First-principles data

compound; symmetry; case; method; remark; result
TiBr3* on N/Ti-terminated TiN(100); -; -; rev-vdW-DF2; -; "zero-point energy change on adsorption 0.03 eV; net Bader charge on the adsorbate -0.37 e; work function change on adsorption (one adsorbate per 1.07 nm²) 0.96 eV; highest harmonic wavenumber of the adsorbate 314 cm-1"
amorphous Ga-Zn oxide (Ga:Zn = 1:5); -; "Zn atom (neighbours O at 1.95, 1.96, 1.98 and 2.12 Å; nearest metal Zn at 2.75 Å; 2.27 Å from the defect) at an O vacancy (charge +1; the missing O was bonded to 1 Ga and 3 Zn; nearest metals Ga at 1.8 Å, Zn at 2.3 Å, Zn at 2.3 Å, Zn at 2.4 Å and Zn at 3.5 Å)"; HSE06 on r2SCAN geometries; "not checked against measurements; a learned potential made the glass; the isotropic part lacks core polarization; this form is never the stable one in HSE06"; "isotropic ⁶⁷Zn hyperfine coupling -1.5 MHz; principal ⁶⁷Zn hyperfine value (smallest in size) 1.4 MHz; principal ⁶⁷Zn hyperfine value (middle in size) -2.3 MHz; principal ⁶⁷Zn hyperfine value (largest in size) -3.5 MHz"
zincblende indium arsenide; -; interstitial chlorine atom (Cl_i); r2SCAN+rVV10; -; distance from the Cl atom to its nearest neighbour, As (charge +1) 2.47 Å
amorphous SiO2 of ordinary density, built by bond switching; -; one H2 molecule, at one cell's bottleneck, in a ring of 7 Si and 7 O atoms, centred 2.39 Å from the nearest atom of the undisturbed glass, closest contact H to O 2.39 Å; r2SCAN+rVV10; the glass is a bond-switching model; "length of the hop over the barrier 5.6 Å; largest net move of an atom of the glass in the hop over the barrier 0.1 Å; barrier of that single hop from its shallower side (at coarser settings) 0.25 eV; barrier of that single hop from its deeper side (at coarser settings) 0.28 eV"
Ru (ruthenium); P6_3/mmc; substitutional boron impurity (B_Ru); PBEsol + defect scattering theory; -; residual resistivity in the dilute limit (averaged over directions) 7.66 μΩ cm per at.%
substitutional F at the O site in low-density amorphous InGaZnO4 (ρ = 4.75 g/cm³); -; at an O site originally bonded to Ga at 1.82 Å, In at 2.07 Å, In at 2.17 Å, Fermi level at the conduction band minimum, against ½F2 and ½O2; r2SCAN; "a learned potential made the glass; not checked against measurements; one site in one model"; formation energy (charge +1) -0.69 eV
AlBr2I adsorbed on Al-terminated Al3Ti(110); -; -; detailed balance with unit sticking on rev-vdW-DF2; this method missed its lab check on binding energies; "log10 of the desorption rate constant in s⁻¹ (200 °C) -6.1; log10 of the desorption rate constant in s⁻¹ (300 °C) -2.1; log10 of the desorption rate constant in s⁻¹ (400 °C) 0.7"
aqueous [Hf(HPO4)(OH)2(H2O)3]; -; "pentagonal bipyramidal, singlet, ligand bound by 2 phosphoryl O, protonated at phosphoryl O; ligand, in any protonation state: phosphate"; B3LYP-D4/C-PCM with no outer waters; -; "O-H bond length of the most positive H 0.971 Å; zero-point energy 330.7 kJ/mol; coordination number of Hf 7"